Computed values

## 4H-CSi (No. 186), ruthenium-on-silicon substitution, Si(h) site, total magnetization 0 μ_B (q = 0) and 1 μ_B (q = -1)
r2SCAN results
configuration coordinate displacement ΔQ for the 0/-1 transition: 0.54 amu^½ Å
largest shift in atomic position between the relaxed 0 and -1 charge states: 0.07 Å

## gaseous Mn(SiH3)(CO)4, name: tetracarbonyl(silyl)manganese
binary-encounter-Bethe (BEB) theory on Hartree-Fock orbitals with an ωB97M-V threshold results
remark: not checked against measurements
total electron ionization (EI) cross-section maximum: 17.1 Å²
incident electron energy at maximum ionization cross section: 92 eV

## amorphous Ga-Zn oxide (Ga:Zn = 1:2), O atom (neighbours Ga at 1.81 Å (which has 4 O), Zn at 1.93 Å (4 O), Ga at 2.21 Å (5 O); 2.85 Å from the defect) at interstitial H (charge -1; as H on metal; nearest metals Zn at 1.6 Å, Zn at 1.7 Å, Ga at 2.7 Å, Zn at 3.0 Å and Ga at 3.5 Å)
HSE06 on r2SCAN geometries results
remark: such values missed their lab check; a learned potential made the glass; usually not the lowest form at this charge; includes a lasting rearrangement of the glass
¹⁷O quadrupole coupling C_Q (eQV_zz/h): -5.44 MHz
asymmetry η_Q of the quadrupole coupling tensor: 0.78

## quartz (O2Si) (No. 154), interstitial hydrogen adjacent to a nitrogen-on-oxygen substitution, total spin moment of 1 μB in the +1 charge state and 0 μB in the 0 charge state
HISS results
remark: such barriers missed their lab check, and real ones can be far lower
classical hole-capture energy barrier from the crossing of the configuration-coordinate curves, initial charge 0: 0.04 eV
Marcus barrier for hole capture in charge state 0: 0.03 eV

## 2H-S2W (No. 194), interstitial hydrogen adjacent to a molybdenum-on-tungsten substitution, 2H polytype, at the measured lattice, charge +1, atom: Mo with 6 S at 2.40 Å, part of the defect
r2SCAN ΔSCF results
remark: such values missed their lab check, which had only other elements
Mo 3d XPS chemical shift vs. Mo on the W site (q = 0): 0.43 eV
initial-state component of the Mo 3d XPS chemical shift, referenced to molybdenum substituting for tungsten in the 0 charge state: 0.43 eV
core-hole screening contribution to the Mo 3d binding-energy shift with respect to substitutional Mo_W with charge 0: 0.00 eV

## amorphous Ga-Zn oxide (Ga:Zn = 1:5), Ga atom (bonded to 4 O; 3.45 Å from the defect) at interstitial H (charge -1; as a hydroxyl; nearest metals Zn at 2.2 Å, Zn at 2.3 Å, Zn at 2.3 Å, Zn at 2.4 Å and Zn at 2.5 Å)
LAK on r2SCAN geometries results
remark: such values missed their lab check; a learned potential made the glass; it may ionize in a larger cell; metals trap two of the electrons, and in HSE06 such forms are almost never as stable as charge +1
⁷¹Ga quadrupole coupling C_Q (eQV_zz/h): -18.1 MHz

## gaseous Cr(CO)4(OH2), name: aquatetracarbonylchromium
ωB97M-V//ωB97X-D3(BJ) results
ΔE for anion relaxation from the neutral equilibrium structure: -0.37 eV

## RuSi (No. 221), titanium-on-ruthenium substitution, chemical potentials bounded by the elemental phases or spontaneous vacancy formation, competing compounds not considered
optB86b-vdW on r2SCAN geometries results
remark: not checked against measurements
solution energy of Ti under Ru-rich conditions, relative to bulk Ti: 0.56 eV
solution energy of Ti under Si-rich conditions, relative to bulk Ti: -0.05 eV

## bare cubic TaN(100), distorted, Al atom (bonded to 3 C, and to N of the surface) of intact adsorbed AlEt3, coverage 0.65 per nm²
PBEsol ΔSCF on r2SCAN+rVV10 geometries results
remark: its lab check passed, but had no case like this; the thin slab distorts; the surface is metastable, as it has a lower form; the slab is probably too thin, so it may be 0.4 eV off; its calibration, in a metal, may not carry over
Al 2p3/2 BE (vs. E_F, one-point calibration to experiment): 73.30 eV

## cubic Y2O3 (Ia-3), N on O's site next to Si on Y's site, charge +1, C1 symmetry, atom: the defect's Si, with 3 O and 1 N as neighbours
r2SCAN results
single-atom spring constant k_max along the stiffest direction with all other atoms clamped: 35.0 eV/Å²
on-site force constant along the intermediate principal axis (all other atoms fixed): 32.0 eV/Å²
self-force constant along the softest principal axis with the rest of the lattice frozen: 29.1 eV/Å²

## CH2NH* → CHNH* + H* step on a θ-CuAl2(101) slab with mixed Al/Cu termination
r2SCAN+rVV10//rev-vdW-DF2 results
remark: the same calculation in rev-vdW-DF2 missed its lab check
forward barrier E_a,fwd, referenced to the adsorbed reactant: 1.11 eV
E_TS relative to the gas-phase reactant: -0.76 eV

## oxidation of the silicon–hydrogen bond of SiH3-H with H2SO5 in aqueous medium, 1 mol dm⁻³ preassociated etchant, 3 further water molecules treated explicitly, oxidation in one elementary step
ωB97M-V/SMD//B3LYP-D4 results
remark: this method missed its lab check; the change with temperature is unreliable; B3LYP-D4 and ωB97M-V disagree, so the saddle may be misplaced; probably too high, as this functional overestimates saddles with a long O-O bond
maximum Gibbs energy rise from the reactants or any minimum to a later transition state at 80 °C: 161.3 kJ/mol
base-10 logarithm of the per-bond Eyring rate in s⁻¹ at 80 °C and a pre-associated etchant concentration of 1 mol L⁻¹: -11.0
maximum Gibbs energy rise from the reactants or any minimum to a later transition state at 130 °C: 167.9 kJ/mol
base-10 logarithm of the per-bond Eyring rate in s⁻¹ at 130 °C and a pre-associated etchant concentration of 1 mol L⁻¹: -8.8

## Mn at the Σ3 (110) twist grain boundary in bcc Mo, substituting for Mo, 4.75 solute atoms per nm²
LDA + Landauer transport results
remark: the same calculation in r2SCAN missed its lab check on pure metals' clean boundaries; the functionals differ widely on the added resistance; what a magnetic solute adds depends strongly on the functional; may not be converged
spin-up specific resistance: 1.55 fΩ m²
spin-resolved specific resistance (spin down): 1.67 fΩ m²

## gaseous AlMe2(iBu), name: isobutyldimethylaluminium
binary-encounter-Bethe (BEB) theory on G0W0 levels//ωB97X-D3(BJ) results
remark: not checked against measurements
ionization rate constant K_iz for Maxwellian electrons at T_e = 2 eV: 5.1e-16 m³/s
ionization rate constant K_iz for Maxwellian electrons at T_e = 3 eV: 4.4e-15 m³/s
ionization rate constant K_iz for Maxwellian electrons at T_e = 5 eV: 3e-14 m³/s
ionization rate constant K_iz for Maxwellian electrons at T_e = 10 eV: 1.6e-13 m³/s

## amorphous oxide with a metal composition of In:Ga:Zn = 1:4:1, Zn atom (bonded to 4 O; 2.94 Å from the defect) at an O vacancy holding two H (charge 0; as two H on metals; the missing O was bonded to 1 In, 1 Ga and 1 Zn; nearest metals Zn at 2.1 Å, Ga at 2.2 Å, In at 2.6 Å, Ga at 2.8 Å and Zn at 3.1 Å)
LAK on r2SCAN geometries results
remark: such values missed their lab check; a learned potential made the glass
⁶⁷Zn quadrupolar coupling constant C_Q: 9.8 MHz

## H interstitial near the nitrided SiO2/4H-SiC interface on the polar faces, 4.7 Å into the 4H-SiC from interface 2, the C face, (000-1), of 4H-SiC against nitrided SiO2, bonded to 1 C at charge +1, bonded to 4 Si at charge -1, Fermi level at the VBM of 4H-SiC, against H2 molecules
r2SCAN results
remark: one site in one model; its depth differs with its charge; not checked against measurements
defect formation energy E_f for q = -1: 3.86 eV